crystal & space group & system & functional & remark & result \\
\hline
low quartz (silica) & - & Al-Li pair (Al_Si–Li_i), charge 0, atom: Al with 4 O at 1.70 to 1.77 Å and 1 Li at 2.60 Å, part of the defect & r²SCAN ΔSCF & such values missed their lab check, which had only other elements & Al 2p core-level binding energy shift relative to substitutional Al on the Si site in charge state -1 1.35 eV; initial-state Al 2p binding-energy shift with respect to the Al_Si defect with charge -1 1.35 eV; final-state contribution to the Al 2p core-level shift relative to Al on the Si site in charge state -1 0.00 eV \\
Al-As bond breaking by HBr(aq) in AlAs modeled as an Al(OH)2(H2O)-AsH2 cluster & - & direct reaction with 1 M pre-associated etchant without forming an adduct, 3 extra explicit solvent waters & LC-ωPBE-D3(BJ)/SMD//B3LYP-D4 & this method missed its lab check; includes the metal's uptake of water; the metal may hold too few waters & relative Gibbs energy of the pre-reactive complex (25 °C, separated reactants as zero) -24.4 kJ mol⁻¹; G(TS1) − G(separated reactants) for H transfer at 25 °C 15.7 kJ mol⁻¹; G(intermediate) − G(separated reactants) at 25 °C (bond intact, no new metal-bound group other than water) -71.6 kJ mol⁻¹; ΔG‡_TS2 vs. infinitely separated reactants, Al-Br formation with Al-As scission, 25 °C -38.3 kJ mol⁻¹; ΔGPC relative to isolated reactants (T = 25 °C) -84.0 kJ mol⁻¹ \\
reaction Ni(acac)2* + H* → Ni(acac)* + Hacac* on Ni/Si-terminated NiSi(010) (axes b < a < c) & - & Hacac: acetylacetone (enol), acac: acetylacetonate & harmonic transition-state theory on RPBE//rev-vdW-DF2 & the surface itself rearranges; a lower minimum lies just before the saddle; may include a sideways shift of the top layer, which this method favours; only an estimate, as no saddle converged & 200 °C forward rate constant per site at unit coverages, log10(k/s⁻¹) 1.0; 300 °C forward rate constant per site at unit coverages, log10(k/s⁻¹) 3.0; 400 °C forward rate constant per site at unit coverages, log10(k/s⁻¹) 4.4 \\
HfN & Fm-3m & interstitial Br, most stable site, Br takes a site of N and pushes that atom out, Br next to 4 N and 6 Hf, host N displaced off the lattice sites, Br taken from Br2 gas & RPBE on rescaled r²SCAN geometries & not checked against measurements; the small cell strains the interstitial, raising its energy & E_sol (no ZPE) 9.93 eV; impurity solution energy after r2SCAN zero-point correction 9.97 eV \\
diamond-cubic Ge & Fd-3m & Bi on Ge's site next to S on Ge's site, at the measured lattice, charge -1, Cs symmetry, atom: the defect's S, with 2 Ge as neighbours & r2SCAN & - & Ge–S–Ge bond angle 135 deg \\
bare MgO(100) & - & ordered monolayer of the sulfonic acid C18H38O3S (R-SO3H → RSO3* + H*, R = octadecyl, H* on a surface anion), 4.55 molecules per nm², 2 per cell & rev-vdW-DF2 & this kind of calculation missed its lab check & d_SAM (top uncoated-surface atom to top adsorbate atom, excl. H) 21.0 Å \\
alpha-alumina & - & Hf-La pair (Hf_Al–La_Al), charge +2, spin 1/2, about C1 symmetry, nucleus: Al with 6 O at 1.78 to 2.03 Å, 1.97 Å from the atom with the most spin & HSE06 & the isotropic part lacks core polarization & smallest-magnitude principal component of A(²⁷Al) -12.3 MHz; intermediate-magnitude principal value of the ²⁷Al hyperfine tensor -13.8 MHz; largest-magnitude principal value of the ²⁷Al hyperfine tensor -14.6 MHz \\
zinc-blende GaAs & F-43m & Ga on As's site next to S on As's site, charge 0, spin 1/2, about C1 symmetry, nucleus: Ga with 3 As at 2.44 to 2.48 Å and 1 Ga at 2.52 Å, 2.52 Å from the atom with the most spin & HSE06 & sensitive to the k-mesh; the isotropic part lacks core polarization & isotropic hf interaction constant a of ⁶⁹Ga 459 MHz; b(⁶⁹Ga) (axial hf term, A∥ = a + 2b) 64.7 MHz \\
Pca2₁ HfO2 with 6.25% La on cation sites, compensated by vacancies on 1.56% of O sites & - & ε = -1% (biaxial), (001) film, Hf30La2O63 SQS supercell, uniform P reversal, spacer and polar layers trading places & r2SCAN & not checked against measurements & polarization switching barrier 76.6 meV per formula unit; total energy change on polarization reversal with the dopant configuration frozen 35.3 meV per formula unit; ferroelectric polarization Ps along c, half of the total reversal 2P_s 49.8 μC/cm² \\
amorphous InGaZnO_x (In/Ga/Zn molar ratio 1/4/1) & - & O atom (bonded to 3 Ga at 1.85 to 1.97 Å), sample 7, generated by quenching, no defect introduced & r²SCAN with semicore states & such values missed their lab check; a learned potential made the glass & electric quadrupole coupling constant C_Q of the O-17 nucleus 6.29 MHz \\
C-type yttrium oxide & - & N-N pair (N_O–N_O), charge -1, spin 1/2, about C2 symmetry, nucleus: O with 4 Y at 2.28 to 2.32 Å, 4.59 Å from the atom with the most spin, mean of 2 alike & r²SCAN on HSE06 geometries & this charge is never the stable one; in a test radical the isotropic part was over 25% off the all-electron value & Fermi contact hyperfine coupling a_iso of ¹⁷O -4.79 MHz; A_dip(¹⁷O) (A∥ = A_iso + 2A_dip) -1.81 MHz \\
AlN (aluminum nitride) & - & C-Ca pair (C_N–Ca_Al), charge +1, spin 1/2, about Cs symmetry, nucleus: Al with 4 N at 1.85 to 1.91 Å, 1.91 Å from the atom with the most spin, mean of 2 alike & r²SCAN on HSE06 geometries & this charge is never the stable one; the sign means little, as η is near 1 & ²⁷Al quadrupolar coupling constant 5.60 MHz \\